Relaxed structures from a DFT study of SiH3SiH2 adsorbed on Ni/Si-terminated NiSi(111) precovered with 6.9 Cl per nm²

They can include metastable forms and reference structures, such as a clean host or a free molecule. Learned potentials proposed many of the starting structures, and made any amorphous part.

A slab (Cl8H5Ni42Si50), relaxed in rev-vdW-DF2 with the first 51 atoms held:
105
Lattice="12.2077 0 0 -3.6401 9.4845 0 0 0 25" pbc="T T F"
Si 10.925 0.632 6
Si 5.643 3.794 6
Si 0.36 6.955 6
Ni 10.224 2.833 6.214
Ni 4.942 5.995 6.214
Ni -0.341 9.156 6.214
Si 5.426 0.475 6.349
Si 0.144 3.637 6.349
Si 7.069 6.798 6.349
Si 1.746 1.488 6.425
Si 8.671 4.65 6.425
Si 3.389 7.811 6.425
Ni 3.874 2.291 6.56
Ni -1.409 5.453 6.56
Ni 5.516 8.614 6.56
Si 8.455 1.331 6.774
Si 3.172 4.492 6.774
Si -2.11 7.654 6.774
Ni 6.365 2.25 7.511
Ni 1.083 5.412 7.511
Ni 8.008 8.573 7.511
Ni -0.119 1.743 7.78
Ni 6.806 4.905 7.78
Ni 1.523 8.066 7.78
Si 9.998 2.662 8.517
Si 4.716 5.824 8.517
Si -0.567 8.985 8.517
Ni 2.372 1.702 8.731
Ni 9.297 4.863 8.731
Ni 4.015 8.025 8.731
Si 6.102 0.357 8.942
Si 4.499 2.505 8.866
Si 0.82 3.518 8.942
Si -0.783 5.667 8.866
Si 7.745 6.68 8.942
Si 6.142 8.828 8.866
Ni 8.229 1.16 9.077
Ni 2.947 4.321 9.077
Ni -2.336 7.483 9.077
Si 0.603 0.2 9.291
Si 7.528 3.361 9.291
Si 2.246 6.522 9.291
Ni 10.721 1.119 10.028
Ni 5.438 4.28 10.028
Ni 0.156 7.441 10.028
Ni 4.236 0.612 10.296
Ni -1.046 3.773 10.296
Ni 5.879 6.934 10.296
Si 2.147 1.531 11.033
Si 9.072 4.692 11.033
Si 3.789 7.854 11.033
Ni 8.37 6.923 11.19
Ni 6.692 0.584 11.292
Ni 1.411 3.724 11.256
Si 8.828 1.372 11.398
Si 5.157 2.395 11.371
Si 3.549 4.521 11.396
Si -1.697 7.67 11.387
Si 6.768 8.719 11.432
Si -0.074 5.556 11.496
Ni -3.257 9.463 11.513
Ni 7.311 3.201 11.622
Ni 2.077 6.35 11.637
Si 6.681 5.402 11.722
Si -0.359 2.2 11.807
Si 1.294 8.542 11.796
Ni 4.56 6.208 12.622
Ni 9.73 3.123 12.684
Ni -0.877 9.43 12.676
Ni 3.277 2.622 12.789
Ni -1.963 5.784 12.836
Ni 4.84 8.855 12.965
Ni 5.711 2.392 13.548
Si 8.266 6.646 13.538
Si 1.242 3.368 13.605
Ni 7.409 8.823 13.56
Ni 0.554 5.701 13.748
Si 2.99 7.325 13.701
Si 0.876 0.302 13.804
Ni 6.541 4.958 13.87
Ni -0.582 1.956 14.033
Si 7.812 2.943 14.033
Si 4.355 4.245 13.977
Ni 0.962 8.335 14.008
Si 6.632 0.376 14.143
Si 9.461 1.142 14.052
Si -1.153 7.477 14.098
Si 4.021 1.057 14.306
Si -1.113 4.215 14.277
Si 5.968 7.208 14.268
H 0.896 5.55 15.329
Si 1.828 6.833 15.612
H 0.836 8.159 15.599
Cl 7.523 4.085 15.894
Cl 3.705 4.486 15.985
Cl 10.304 1.198 16.06
Cl -1.843 7.651 16.106
Cl 6.911 0.283 16.285
Cl 3.4 1.24 16.285
Cl -1.356 4.378 16.346
Cl 5.712 7.257 16.327
Si 1.97 6.834 17.963
H 1.481 5.502 18.421
H 3.387 7.045 18.358
H 1.092 7.927 18.464

A slab (Cl8H5Ni42Si50), relaxed in rev-vdW-DF2 with the first 51 atoms held:
105
Lattice="12.2077 0 0 -3.6401 9.4845 0 0 0 25" pbc="T T F"
Si 10.925 0.632 6
Si 5.643 3.794 6
Si 0.36 6.955 6
Ni 10.224 2.833 6.214
Ni 4.942 5.995 6.214
Ni -0.341 9.156 6.214
Si 5.426 0.475 6.349
Si 0.144 3.637 6.349
Si 7.069 6.798 6.349
Si 1.746 1.488 6.425
Si 8.671 4.65 6.425
Si 3.389 7.811 6.425
Ni 3.874 2.291 6.56
Ni -1.409 5.453 6.56
Ni 5.516 8.614 6.56
Si 8.455 1.331 6.774
Si 3.172 4.492 6.774
Si -2.11 7.654 6.774
Ni 6.365 2.25 7.511
Ni 1.083 5.412 7.511
Ni 8.008 8.573 7.511
Ni -0.119 1.743 7.78
Ni 6.806 4.905 7.78
Ni 1.523 8.066 7.78
Si 9.998 2.662 8.517
Si 4.716 5.824 8.517
Si -0.567 8.985 8.517
Ni 2.372 1.702 8.731
Ni 9.297 4.863 8.731
Ni 4.015 8.025 8.731
Si 6.102 0.357 8.942
Si 4.499 2.505 8.866
Si 0.82 3.518 8.942
Si -0.783 5.667 8.866
Si 7.745 6.68 8.942
Si 6.142 8.828 8.866
Ni 8.229 1.16 9.077
Ni 2.947 4.321 9.077
Ni -2.336 7.483 9.077
Si 0.603 0.2 9.291
Si 7.528 3.361 9.291
Si 2.246 6.522 9.291
Ni 10.721 1.119 10.028
Ni 5.438 4.28 10.028
Ni 0.156 7.441 10.028
Ni 4.236 0.612 10.296
Ni -1.046 3.773 10.296
Ni 5.879 6.934 10.296
Si 2.147 1.531 11.033
Si 9.072 4.692 11.033
Si 3.789 7.854 11.033
Ni 6.731 0.609 11.22
Ni 1.423 3.75 11.249
Ni 8.359 6.919 11.204
Si 8.862 1.4 11.411
Si 5.149 2.405 11.401
Si 3.563 4.554 11.411
Si -0.134 5.56 11.4
Si -1.719 7.701 11.395
Si 6.804 8.723 11.431
Ni 0.393 0.04 11.573
Ni 7.31 3.219 11.581
Ni 2.029 6.373 11.58
Si -0.357 2.231 11.814
Si 6.607 5.416 11.769
Si 1.349 8.572 11.754
Ni -0.842 9.418 12.703
Ni 3.28 2.63 12.846
Ni 9.679 3.127 12.768
Ni -2.009 5.805 12.829
Ni 4.412 6.271 12.768
Ni 4.943 8.953 12.845
Si 6.587 0.351 13.56
Ni 5.726 2.507 13.568
Si 1.257 3.476 13.588
Ni 0.458 5.643 13.568
Si 8.217 6.713 13.554
Ni 7.403 8.885 13.621
Si 0.931 0.165 13.947
Ni 6.434 5.056 13.912
Ni 1.181 8.197 13.901
Ni -0.583 1.965 14.022
Si 7.79 3.156 14.003
Si 2.525 6.293 14.014
Si -0.996 7.431 14.084
Si 4.201 0.964 14.24
Si 9.466 1.113 14.188
Si 4.25 4.269 14.158
Si -1.158 4.221 14.307
Si 5.852 7.316 14.265
H -0.717 1.982 15.64
Si 0.751 1.391 15.943
Cl 7.517 4.266 15.884
Cl 2.261 7.386 15.905
Cl -1.48 7.574 16.135
H 1.613 2.583 16.215
Cl 3.879 4.308 16.237
Cl 4.031 0.96 16.322
Cl 8.949 1.13 16.253
Cl 5.653 7.311 16.331
Cl -1.4 4.384 16.373
H 7.967 8.513 17.605
Si 0.142 0.276 17.923
H 11.503 1.21 18.722
H -2.239 9.459 18.664

A slab (Cl8H5Ni42Si50), relaxed in rev-vdW-DF2 with the first 51 atoms held:
105
Lattice="12.2077 0 0 -3.6401 9.4845 0 0 0 25" pbc="T T F"
Si 10.925 0.632 6
Si 5.643 3.794 6
Si 0.36 6.955 6
Ni 10.224 2.833 6.214
Ni 4.942 5.995 6.214
Ni -0.341 9.156 6.214
Si 5.426 0.475 6.349
Si 0.144 3.637 6.349
Si 7.069 6.798 6.349
Si 1.746 1.488 6.425
Si 8.671 4.65 6.425
Si 3.389 7.811 6.425
Ni 3.874 2.291 6.56
Ni -1.409 5.453 6.56
Ni 5.516 8.614 6.56
Si 8.455 1.331 6.774
Si 3.172 4.492 6.774
Si -2.11 7.654 6.774
Ni 6.365 2.25 7.511
Ni 1.083 5.412 7.511
Ni 8.008 8.573 7.511
Ni -0.119 1.743 7.78
Ni 6.806 4.905 7.78
Ni 1.523 8.066 7.78
Si 9.998 2.662 8.517
Si 4.716 5.824 8.517
Si -0.567 8.985 8.517
Ni 2.372 1.702 8.731
Ni 9.297 4.863 8.731
Ni 4.015 8.025 8.731
Si 6.102 0.357 8.942
Si 4.499 2.505 8.866
Si 0.82 3.518 8.942
Si -0.783 5.667 8.866
Si 7.745 6.68 8.942
Si 6.142 8.828 8.866
Ni 8.229 1.16 9.077
Ni 2.947 4.321 9.077
Ni -2.336 7.483 9.077
Si 0.603 0.2 9.291
Si 7.528 3.361 9.291
Si 2.246 6.522 9.291
Ni 10.721 1.119 10.028
Ni 5.438 4.28 10.028
Ni 0.156 7.441 10.028
Ni 4.236 0.612 10.296
Ni -1.046 3.773 10.296
Ni 5.879 6.934 10.296
Si 2.147 1.531 11.033
Si 9.072 4.692 11.033
Si 3.789 7.854 11.033
Ni 1.435 3.752 11.181
Ni 8.373 6.937 11.221
Ni 6.7 0.581 11.257
Si 8.839 1.38 11.418
Si 5.148 2.399 11.386
Si 3.551 4.537 11.393
Si -1.7 7.706 11.402
Si 6.776 8.724 11.415
Si -0.081 5.563 11.524
Ni 0.374 0.045 11.579
Ni 7.31 3.2 11.581
Si 6.676 5.405 11.736
Ni 2.064 6.369 11.657
Si -0.328 2.248 11.764
Si 1.258 8.55 11.796
Ni 4.544 6.226 12.624
Ni 3.271 2.624 12.816
Ni 9.687 3.103 12.767
Ni -0.911 9.456 12.763
Ni -1.967 5.778 12.871
Ni 4.876 8.872 12.931
Si 1.239 3.46 13.49
Si 6.522 0.372 13.581
Ni 5.727 2.49 13.569
Si 8.252 6.664 13.56
Ni 7.348 8.817 13.584
Si 3.004 7.314 13.747
Ni 0.514 5.719 13.797
Ni -0.539 1.889 13.91
Ni 6.478 5.018 13.899
Si 0.838 0.036 13.994
Si 7.809 3.113 14.02
Si 4.298 4.281 13.986
Ni 0.979 8.341 14.008
Si 9.508 1.093 14.193
Si -1.177 7.47 14.182
Si 4.095 1.076 14.322
Si -1.107 4.147 14.293
Si 5.919 7.231 14.295
H 0.845 5.603 15.421
Si 1.83 6.841 15.647
H 0.906 8.202 15.613
Cl 0.593 1.129 15.892
Cl 7.478 4.192 15.925
Cl 3.604 4.49 15.982
Cl 9.062 1.098 16.263
Cl -1.669 7.469 16.259
Cl 3.929 1.25 16.396
Cl -1.339 4.114 16.364
Cl 5.602 7.263 16.354
Si 2.161 7.205 17.945
H 2.809 8.544 18.029
H 3.028 6.142 18.523
H 0.821 7.221 18.596

A slab (Cl8H5Ni42Si50), relaxed in rev-vdW-DF2 with the first 51 atoms held:
105
Lattice="12.2077 0 0 -3.6401 9.4845 0 0 0 25" pbc="T T F"
Si 10.925 0.632 6
Si 5.643 3.794 6
Si 0.36 6.955 6
Ni 10.224 2.833 6.214
Ni 4.942 5.995 6.214
Ni -0.341 9.156 6.214
Si 5.426 0.475 6.349
Si 0.144 3.637 6.349
Si 7.069 6.798 6.349
Si 1.746 1.488 6.425
Si 8.671 4.65 6.425
Si 3.389 7.811 6.425
Ni 3.874 2.291 6.56
Ni -1.409 5.453 6.56
Ni 5.516 8.614 6.56
Si 8.455 1.331 6.774
Si 3.172 4.492 6.774
Si -2.11 7.654 6.774
Ni 6.365 2.25 7.511
Ni 1.083 5.412 7.511
Ni 8.008 8.573 7.511
Ni -0.119 1.743 7.78
Ni 6.806 4.905 7.78
Ni 1.523 8.066 7.78
Si 9.998 2.662 8.517
Si 4.716 5.824 8.517
Si -0.567 8.985 8.517
Ni 2.372 1.702 8.731
Ni 9.297 4.863 8.731
Ni 4.015 8.025 8.731
Si 6.102 0.357 8.942
Si 4.499 2.505 8.866
Si 0.82 3.518 8.942
Si -0.783 5.667 8.866
Si 7.745 6.68 8.942
Si 6.142 8.828 8.866
Ni 8.229 1.16 9.077
Ni 2.947 4.321 9.077
Ni -2.336 7.483 9.077
Si 0.603 0.2 9.291
Si 7.528 3.361 9.291
Si 2.246 6.522 9.291
Ni 10.721 1.119 10.028
Ni 5.438 4.28 10.028
Ni 0.156 7.441 10.028
Ni 4.236 0.612 10.296
Ni -1.046 3.773 10.296
Ni 5.879 6.934 10.296
Si 2.147 1.531 11.033
Si 9.072 4.692 11.033
Si 3.789 7.854 11.033
Ni 6.729 0.61 11.212
Ni 8.364 6.914 11.191
Ni 1.418 3.744 11.274
Si 8.862 1.403 11.411
Si 5.15 2.405 11.403
Si 3.561 4.556 11.412
Si -0.132 5.559 11.4
Si -1.714 7.695 11.399
Si 6.802 8.721 11.43
Ni 0.391 0.026 11.562
Ni 7.311 3.215 11.57
Ni 2.029 6.373 11.58
Si -0.36 2.226 11.831
Si 6.614 5.417 11.767
Si 1.353 8.573 11.753
Ni -0.827 9.423 12.703
Ni 9.678 3.128 12.787
Ni -2.005 5.802 12.834
Ni 4.41 6.278 12.768
Ni 4.936 8.956 12.835
Ni 3.285 2.631 12.854
Si 8.212 6.715 13.537
Si 6.583 0.356 13.55
Ni 5.738 2.521 13.569
Si 1.259 3.456 13.624
Ni 0.464 5.638 13.567
Ni 7.409 8.9 13.608
Si 0.952 0.254 13.88
Ni 6.42 5.085 13.911
Ni 1.181 8.205 13.903
Si 7.789 3.232 13.999
Si 2.523 6.302 14.013
Ni -0.587 1.966 14.058
Si -0.987 7.428 14.087
Si 4.211 0.973 14.241
Si 9.446 1.125 14.154
Si 4.253 4.28 14.153
Si -1.145 4.224 14.324
Si 5.851 7.338 14.266
H 11.436 1.95 15.679
Cl 7.523 4.319 15.893
Cl 2.264 7.408 15.903
Si 0.267 0.777 16.047
Cl -1.495 7.597 16.137
Cl 8.823 1.165 16.191
Cl 3.902 4.348 16.231
Cl 4.019 1.007 16.312
Cl 5.677 7.361 16.336
Cl -1.375 4.386 16.393
H 7.908 9.184 16.504
H 1.794 3.147 17.579
Si 1.152 1.857 17.939
H 2.082 0.95 18.668
H -0.062 2.1 18.776

A slab (Cl8H5Ni42Si50), relaxed in rev-vdW-DF2 with the first 51 atoms held:
105
Lattice="12.2077 0 0 -3.6401 9.4845 0 0 0 25" pbc="T T F"
Si 10.925 0.632 6
Si 5.643 3.794 6
Si 0.36 6.955 6
Ni 10.224 2.833 6.214
Ni 4.942 5.995 6.214
Ni -0.341 9.156 6.214
Si 5.426 0.475 6.349
Si 0.144 3.637 6.349
Si 7.069 6.798 6.349
Si 1.746 1.488 6.425
Si 8.671 4.65 6.425
Si 3.389 7.811 6.425
Ni 3.874 2.291 6.56
Ni -1.409 5.453 6.56
Ni 5.516 8.614 6.56
Si 8.455 1.331 6.774
Si 3.172 4.492 6.774
Si -2.11 7.654 6.774
Ni 6.365 2.25 7.511
Ni 1.083 5.412 7.511
Ni 8.008 8.573 7.511
Ni -0.119 1.743 7.78
Ni 6.806 4.905 7.78
Ni 1.523 8.066 7.78
Si 9.998 2.662 8.517
Si 4.716 5.824 8.517
Si -0.567 8.985 8.517
Ni 2.372 1.702 8.731
Ni 9.297 4.863 8.731
Ni 4.015 8.025 8.731
Si 6.102 0.357 8.942
Si 4.499 2.505 8.866
Si 0.82 3.518 8.942
Si -0.783 5.667 8.866
Si 7.745 6.68 8.942
Si 6.142 8.828 8.866
Ni 8.229 1.16 9.077
Ni 2.947 4.321 9.077
Ni -2.336 7.483 9.077
Si 0.603 0.2 9.291
Si 7.528 3.361 9.291
Si 2.246 6.522 9.291
Ni 10.721 1.119 10.028
Ni 5.438 4.28 10.028
Ni 0.156 7.441 10.028
Ni 4.236 0.612 10.296
Ni -1.046 3.773 10.296
Ni 5.879 6.934 10.296
Si 2.147 1.531 11.033
Si 9.072 4.692 11.033
Si 3.789 7.854 11.033
Ni 6.732 0.613 11.219
Ni 8.365 6.906 11.191
Ni 1.416 3.734 11.289
Si 8.865 1.399 11.399
Si 5.145 2.405 11.402
Si 3.564 4.556 11.421
Si -0.129 5.556 11.389
Si -1.709 7.687 11.399
Si 6.804 8.716 11.47
Ni -3.255 9.472 11.549
Ni 7.305 3.212 11.578
Ni 2.032 6.367 11.585
Si 1.37 8.571 11.744
Si -0.378 2.219 11.812
Si 6.602 5.414 11.772
Ni -0.79 9.413 12.694
Ni 9.677 3.135 12.774
Ni -2.007 5.797 12.829
Ni 4.421 6.288 12.771
Ni 3.281 2.618 12.865
Ni 4.966 8.956 12.869
Si 8.198 6.682 13.525
Si 6.598 0.366 13.556
Ni 5.712 2.519 13.579
Si 1.259 3.446 13.632
Ni 0.473 5.617 13.556
Si 1.03 0.55 13.733
Ni 7.475 8.928 13.736
Ni 6.411 5.088 13.927
Ni 1.206 8.205 13.903
Si 7.768 3.211 13.992
Si 2.533 6.287 14.016
Si -0.954 7.416 14.034
Ni -0.642 2.015 14.056
Si 9.368 1.166 14.165
Si 4.235 4.279 14.185
Si 4.223 0.959 14.268
Si -1.164 4.249 14.331
Si 5.857 7.351 14.297
H 1.262 0.425 15.438
Si 11.844 0.286 15.701
H -0.477 1.891 15.737
Cl 7.514 4.296 15.901
Cl 2.233 7.403 15.907
Cl -1.522 7.55 16.065
Cl 3.879 0.991 16.319
Cl 8.935 1.158 16.271
Cl 3.816 4.299 16.259
Cl -1.378 4.349 16.404
Cl 5.605 7.307 16.372
Si 8.309 9.185 17.99
H 8.294 7.703 18.099
H 1.022 0.268 18.499
H 10.782 0.317 18.676

A slab (Cl8Ni42Si48), relaxed in rev-vdW-DF2 with the first 51 atoms held:
98
Lattice="12.2077 0 0 -3.6401 9.4845 0 0 0 25" pbc="T T F"
Si 10.925 0.632 6
Si 5.643 3.794 6
Si 0.36 6.955 6
Ni 10.224 2.833 6.214
Ni 4.942 5.995 6.214
Ni -0.341 9.156 6.214
Si 5.426 0.475 6.349
Si 0.144 3.637 6.349
Si 7.069 6.798 6.349
Si 1.746 1.488 6.425
Si 8.671 4.65 6.425
Si 3.389 7.811 6.425
Ni 3.874 2.291 6.56
Ni -1.409 5.453 6.56
Ni 5.516 8.614 6.56
Si 8.455 1.331 6.774
Si 3.172 4.492 6.774
Si -2.11 7.654 6.774
Ni 6.365 2.25 7.511
Ni 1.083 5.412 7.511
Ni 8.008 8.573 7.511
Ni -0.119 1.743 7.78
Ni 6.806 4.905 7.78
Ni 1.523 8.066 7.78
Si 9.998 2.662 8.517
Si 4.716 5.824 8.517
Si -0.567 8.985 8.517
Ni 2.372 1.702 8.731
Ni 9.297 4.863 8.731
Ni 4.015 8.025 8.731
Si 6.102 0.357 8.942
Si 4.499 2.505 8.866
Si 0.82 3.518 8.942
Si -0.783 5.667 8.866
Si 7.745 6.68 8.942
Si 6.142 8.828 8.866
Ni 8.229 1.16 9.077
Ni 2.947 4.321 9.077
Ni -2.336 7.483 9.077
Si 0.603 0.2 9.291
Si 7.528 3.361 9.291
Si 2.246 6.522 9.291
Ni 10.721 1.119 10.028
Ni 5.438 4.28 10.028
Ni 0.156 7.441 10.028
Ni 4.236 0.612 10.296
Ni -1.046 3.773 10.296
Ni 5.879 6.934 10.296
Si 2.147 1.531 11.033
Si 9.072 4.692 11.033
Si 3.789 7.854 11.033
Ni 6.724 0.606 11.227
Ni 8.366 6.906 11.187
Ni 1.422 3.75 11.27
Si 8.86 1.381 11.418
Si 5.153 2.406 11.402
Si 3.566 4.553 11.415
Si -0.125 5.559 11.396
Si -1.709 7.69 11.418
Ni 0.395 0.001 11.537
Si 6.803 8.717 11.456
Ni 7.313 3.213 11.583
Ni 2.036 6.374 11.576
Si -0.331 2.212 11.776
Si 6.607 5.41 11.765
Si 1.339 8.569 11.763
Ni 9.693 3.114 12.75
Ni -0.842 9.415 12.726
Ni 3.299 2.631 12.832
Ni -1.999 5.791 12.832
Ni 4.417 6.271 12.778
Ni 4.935 8.952 12.862
Si 8.211 6.696 13.533
Si 6.574 0.348 13.57
Ni 5.727 2.499 13.584
Si 1.27 3.407 13.632
Ni 0.481 5.628 13.556
Ni 7.422 8.886 13.64
Si 0.905 0.288 13.875
Ni -0.561 1.936 13.948
Ni 6.442 5.049 13.907
Ni 1.167 8.211 13.919
Si 7.802 3.138 13.996
Si 2.53 6.317 14.013
Si -0.995 7.414 14.096
Si 9.503 1.101 14.199
Si 4.259 4.264 14.162
Si 4.166 0.981 14.271
Si -1.098 4.176 14.267
Si 5.862 7.318 14.278
Cl 7.596 4.294 15.856
Cl 2.261 7.431 15.902
Cl -1.602 7.541 16.107
Cl 3.837 4.327 16.226
Cl 3.821 1.004 16.313
Cl 9.052 1.174 16.26
Cl -1.219 4.135 16.339
Cl 5.7 7.323 16.344
